Calculated properties

DFT (r2SCAN) run on VW4Mo4 [Fmmm] (remark: 48% if the elements aren't told apart) finished: Wulff area ratio A_{hkl}/A_total for the dominant form = 30 %
r²SCANh run on trigonal AlCNSi [P3m1, No. 156] finished: E_f = -0.95 eV per atom